We ran rev-vdW-DF2 on Pt(MeCp)Me3 adsorbed on bare θ-TaN(0001), ending in Ta (molecularly adsorbed at 1.12 per nm²) (remark: partly dissociated, with a bond stretched by over 18%; the surface is metastable, as it has a lower form; at best metastable, as a reacted form is lower in r2SCAN+rVV10) and found that its shortest bond from adsorbate C to surface Ta is 2.12 Å.